Simulation summary

compound & symmetry & case & functional & remark & result \\
\hline
Zr substituted at the Ta position in non-crystalline Ta39Al14N47 & - & mean of the per-site values & r2SCAN meta-GGA & a learned potential made the glass & q_Bader(Zr) 1.77 e; Zr Bader volume 12.9 Å3; Zr magnetic moment 0 μ_B; first-neighbour distance of the Zr atom 2.18 Å \\
hydroxylated (-111) surface of monoclinic ZrO2 with 4.5 bridging OH groups per nm² & - & surface Zr atom (bonded to 6 O, and to I of the adsorbate; 1.7 Å below the adsorbate-free surface's top heavy atom) beside reacted HI (split into I (on Zr) and H (on O)), surface concentration Γ = 0.75 nm⁻² & r2SCAN on r2SCAN+rVV10 geometries & other products may be lower & initial-state Bader charge of Zr (no core hole) 2.59 e; QTAIM charge of Zr in the presence of the core hole, including the hole's charge 2.59 e \\
hydroxylated α-Al2O3(0001) (15.3 bridging OH/nm²) & - & Zr atom (in C7H11NZr; bonded to N and 5 C, and to 3 O of the surface) of the adsorbed product of the step O-H* + O-Zr(C5H5)(NMe2)2* → (O)2Zr(C5H5)(NMe2)* + HNMe2 (earlier: ZrCp(NMe2)3 binds at O-H and loses NMe2 as HNMe2), surface concentration Γ = 0.73 nm⁻² & r2SCAN on r2SCAN+rVV10 geometries & the product may have lower forms & initial-state Bader charge of Zr (no core hole) 2.50 e; QTAIM charge of Zr in the presence of the core hole, including the hole's charge 2.44 e; adsorbate's uptake of Bader electrons in response to core ionisation (overstates the charge transfer) 0.51 \\
Al3Nb & I4/mmm, #139 & point defect Zr_Al, most favorable crystallographically distinct site & r2SCAN meta-GGA & - & Zr Bader charge 0.93 e; local magnetic moment on Zr 0 μ_B; V_rel 10.0 Å3; shortest Zr-Nb interatomic distance 2.83 Å; shortest Zr-Al interatomic distance 2.91 Å \\